DFT results

Crystal; Space group; System; Method; Remark; Surface energy σ [J m-2]
Ti₃V₂Si₃ (101̄0) surface; P6₃/mcm; -; r²SCAN; -; 2.52
MgCoNi; Imma; (010) surface; r²SCAN; -; 1.86
chalcopyrite CdSnP₂ (114) surface; -; -; r2SCAN+rVV10; -; 0.93
Ti₃SnN (001) surface; Cmcm; -; r²SCAN; -; 1.91
Sc₂Ni₄Ga₃ (111) surface; Cmce; no spin; r²SCAN; -; 1.63
NaAuTe (112̄4) surface; P6₃/mmc; -; r²SCAN; -; 0.21
AlTi₂O₅ (203̄) surface; C2/m; -; r²SCAN; -; 0.88
Ba₃Bi₅ (101) surface; Fdd2; -; r2SCAN+rVV10; -; 0.52
BaGa₂As₂O₇ (112̄6) surface; R32; -; r²SCAN; -; 0.82
TeSe5; C2; (20-1) surface; r2SCAN+rVV10; -; 0.24
Cu₃InTe₄ (113) surface; P4̄m2; -; r2SCAN+rVV10; -; 0.49
PdSi64; P-43m; (100) surface; r²SCAN; may be polar; 1.53
Rb₁₂Au₆O (112̄3) surface; R3̄; -; r2SCAN+rVV10; perhaps lowered by a distortion; 0.21
Mn₄RuAl₅ (013) surface; Pmmm; -; r²SCAN; -; 1.81
Hf₂CoAl₈ (001) surface; P4/mmm; no spin; r²SCAN; -; 1.70
Ni₂B (111) surface; I4/mcm; no spin; r²SCAN; -; 2.59
Na2CdS2; P3m1; (11-20) surface; r2SCAN+rVV10; -; 0.50
HfZr (101̄0) surface; P6̄m2; -; r²SCAN; -; 1.94
SrAuGa; Imm2; (010) surface; r²SCAN; -; 0.90
Ta3Nb2; I4/mmm; (103) surface; r²SCAN; -; 2.55
Mg₇Pd₂Ga₂ (114̄) surface; C2/m; -; r²SCAN; -; 0.80
η-Mn₃N₂ (112) surface; I4/mmm; -; r²SCAN; -; 1.54
Pr₂Rh₂Cu (011) surface; Cmce; -; r²SCAN; -; 1.29
Cu₂ZnSiSe₂S₂ (101̄) surface; Pc; -; r²SCAN; -; 0.48